First-principles data

Crystal; Space group; Case; Method; Result
TiMnPt; No. 129; double counting: fixed, kelvin: 600; PBEsol+DMFT at 600 K with a fixed double counting, paramagnetic; "paramagnet's gap by DMFT 0.0 eV; paramagnet's largest lasting local moment along one axis by DMFT 3.7 μB; largest instantaneous local moment along one axis by DMFT 3.79 μB"
Na2CoSe2; Ibam; -; r²SCAN; "density 3.81 g/cm³; energy above competing phases -15 meV/atom; cohesive energy 3.29 eV/atom"